Calculated properties

Crystal  Case  Method  Result
wurtzite GaN  Mn_Ga-As_N associate, charge -1, spin 5/2, about C3v symmetry, nucleus: Ga with 4 N at 1.96 to 1.98 Å, 5.66 Å from the atom with the most spin  r2SCAN on HSE06 geometries  nuclear quadrupole coupling constant (NQCC) of gallium-69 9.28 MHz; spin density integrated over the atom's Voronoi cell 0.005 electrons
monoclinic Ga2O3  In_Ga-Be_Ga associate, charge +1, spin 1, on the Ga site with 4 O at a mean 1.84 Å and the Ga site with 6 O at a mean 2.00 Å, about C1 symmetry, nucleus: Ga with 6 O at 1.91 to 2.16 Å, 2.16 Å from the atom with the most spin  hybrid DFT (HSE06)  nuclear quadrupole coupling constant (NQCC) of gallium-69 21.9 MHz; EFG asymmetry (Vxx − Vyy)/Vzz 0.17; spin density integrated over the atom's Voronoi cell -0.007 electrons; spin-up minus spin-down s occupation in the atom's PAW sphere -0.002 electrons; site-projected net spin of p character (PAW sphere) -0.005 electrons; atomic d spin population ρd (PAW sphere) -0.001 electrons